DFT results

According to r²SCAN, LaYGa2O6 (Pmc21) (at 600 K) has a lattice contribution to the thermal conductivity of 2.8 W/m-K, a phonon thermal conductivity of the isotopically pure crystal of 2.8 W/m-K, a lattice thermal conductivity κ_L for 100 nm grains of 2.3 W/m-K, a thermal diffusivity α (lattice only) of 0.82 mm²/s, a constant-volume heat capacity of 3.40 MJ/(m³ K) and a heat-capacity-weighted relative anharmonic linewidth (% of phonon frequency) of 6.1.

At the r²SCAN level, La2Be2O5 (BEL) (C2/c) (at 600 K) shows a phonon frequency at 50% of cumulative κ_lat (grain size 100 nm) of 152 cm⁻¹ and a phonon frequency at 90% of cumulative κ_lat (grain size 100 nm) of 564 cm⁻¹.